DFT results

Within HISS, N on O's site in amorphous InGaZnO4 of low density (5.24 g/cm³) (at an O site originally bonded to Ga at 1.87 Å, In at 2.11 Å, In at 2.15 Å, Fermi level at the conduction band minimum, against ½N2 and ½O2) (remark: a learned potential made the glass; not checked against measurements, and a related check on crystals missed; a single hole may be bound too weakly; one site in one model) is found to have a defect formation energy E^f[X^q] for q = 0 of 4.72 eV.
Within r²SCAN, AlN, layered hexagonal, buckling suppressed by constraint, Gd dopant on 16.7% of cation sites (epitaxially strained to the (0001) plane of the wurtzite phase at +3% biaxial strain, single Al40Gd8N48 SQS) (remark: not checked against measurements) is found to have an energy above the wurtzite film of 262.4 meV per formula unit.
Within rev-vdW-DF2, Rh(PF3)2 on the Al/Rh-terminated (110) surface of RhAl is found to have a minimum adsorbate–surface Rh–Al distance of 2.42 Å, a nearest-neighbor distance from adsorbate Rh to surface Rh of 2.83 Å, a Rh–P bond distance in the adsorbate of 2.20 Å and a longest F-P bond length in the adsorbate of 1.59 Å.
an adlayer of EtCp on Si-terminated NiSi2(111) (periodic surface cell of 1.15 square nanometres) was studied in rev-vdW-DF2 (remark: not checked against measurements), where its average formation energy per adsorbed species at 0.9 per square nanometre, relative to CH4 and H2 in the gas phase equals 6.19 eV, its average formation energy per adsorbed species at 1.7 per square nanometre, relative to CH4 and H2 in the gas phase equals 6.23 eV, its average formation energy per adsorbed species at 2.6 per square nanometre, relative to CH4 and H2 in the gas phase equals 6.20 eV, its average formation energy per adsorbed species at 3.5 per square nanometre, relative to CH4 and H2 in the gas phase equals 6.37 eV, its average formation energy per adsorbed species at 4.3 per square nanometre, relative to CH4 and H2 in the gas phase equals 6.61 eV and its average formation energy per adsorbed species at 5.2 per square nanometre, relative to CH4 and H2 in the gas phase equals 7.00 eV.
the reaction Rh(acac)(cod)(g) + 24 H2O(g) → Rh(s) + 13 CO2(g) + 67/2 H2(g) (acac: acetylacetonate, cod: 1,5-cyclooctadiene) was studied in ωB97M-V with measured sublimation enthalpies (remark: this method missed its lab check), where its enthalpy of reaction at 298 K equals 10.51 eV.
GaEt3 adsorbed on hydroxylated monoclinic HfO2(-111), with 2.3 terminal OH, 2.3 bridging OH and 2.3 H2O per nm² (adsorbed as the whole molecule, 0.76 per square nanometre) was studied in rev-vdW-DF2//r2SCAN+rVV10 (remark: not checked against measurements; a bond of the surface opens), where its adsorption energy, defined as E(adsorbate/surface) − E(surface) − E(free adsorbate) equals -0.95 eV.
Within r²SCAN, an O atom (bonded to 4 Zn; 2.70 Å from the defect) at an O vacancy holding two H (charge +2; as one H on metal and a hydroxyl; the missing O was bonded to 1 Ga and 3 Zn; nearest metals Ga at 1.9 Å, Zn at 1.9 Å, Zn at 2.1 Å, Zn at 2.8 Å and Zn at 3.3 Å) in amorphous oxide of Ga and Zn in the atomic ratio 1:2 (remark: such values missed their lab check; a learned potential made the glass) is found to have a ¹⁷O quadrupole coupling constant (C_Q) of 3.48 MHz and an electric field gradient asymmetry parameter of 0.52.
A Zn atom (bonded to 5 O at 1.97 to 2.26 Å) in amorphous In-Ga-Zn oxide (In:Ga:Zn = 4:2:3) (defect-free, quenched sample 4) was studied in r²SCAN (remark: such values missed their lab check; a learned potential made the glass), where its ⁶⁷Zn quadrupole coupling constant (C_Q) equals 13.4 MHz and its electric field gradient asymmetry parameter equals 0.89.